When a neutral P vacancy (V_P) in AsP3 (space group R3) (As-rich limit, 36-atom supercell) is calculated with GGA-PBEsol, the E_form is 1.5 eV.
We ran r²SCAN on the neutral C interstitial (C_i) in Ni4PdTi (space group F-43m) (calculated in a cell of 24 atoms) and found that its maximum host-atom displacement is 0.503 Å.